Computed values

compound	space group	system	method	softest optical mode frequency at q = 0 (negative if unstable) [cm-1]
Cu2Ca2SiGe	No. 187	at the lattice parameters of Ca2Zn2SiGe	PET-OMAD-S (machine-learned potential)	78.01